Computed values

wurtzite aluminium antimonide was studied in DFT-HSE06, where its calculated electronic band gap equals 1.56 eV. Experimentally, AlSb (phase not stated) has a band gap of 1.6 eV (indirect, conduction minimum at X).
Within B3LYP, SrY2Si2 (P4mm) (uniaxial [001] strain of +1%) is found to have a calculated electronic band gap of 1.04 eV.